* Hf2PdN [Cmcm]: DFT-PBEsol density of electronic states g(E) within roughly 0.2 eV on either side of the Fermi level 0.640 states/eV per atom
* tetragonal Sc4As2PSe [P4/mmm]: LDA (VWN) density of electronic states g(E) within roughly 0.2 eV on either side of the Fermi level 0.235 states/eV per atom
* tetragonal Au3Ta2 [I4/mmm], -1% uniaxial strain along [100]: DFT (r2SCAN) density of electronic states g(E) within roughly 0.2 eV on either side of the Fermi level 0.543 states/eV per atom, strain-induced change in total energy 1.324 meV atom⁻¹, tension-positive uniaxial stress -2.184 GPa
* tetragonal Re3Ge [I4/mmm]: vdW-DF-cx density of electronic states g(E) within roughly 0.2 eV on either side of the Fermi level 1.163 states/eV per atom, average vF 3.932 10⁵ m/s